Formula  Space group  System  Theory  Remark  ¹³C hyperfine A-tensor eigenvalue closest to zero [MHz]  ¹³C hyperfine tensor eigenvalue with the second-largest absolute value [MHz]  ¹³C hyperfine principal value Azz (largest in magnitude) [MHz]  Core-polarization correction to the ¹³C Fermi-contact hyperfine coupling [MHz]
4H-SiC  P6_3mc, no. 186  phosphorus–titanium defect pair (P_C–Ti_Si), 4H polytype, charge 0, spin 1/2, on the quasi-cubic site of C and the quasi-cubic site of Si, about Cs symmetry, nucleus: C with 3 Si at 1.83 to 1.86 Å and 1 Ti at 1.97 Å, 1.97 Å from the atom with the most spin  DFT-HSE06  not fully relaxed  -7.56  -9.45  -10.4  2.74
cubic diamond (C)  -  beryllium–nitrogen defect pair (Be_C–N_C), charge 0, spin 1/2, about Cs symmetry, nucleus: C with 4 C at 1.53 to 1.56 Å, 2.42 Å from the atom with the most spin, mean of 2 alike  DFT-HSE06  -  14.7  14.8  30.8  -5.41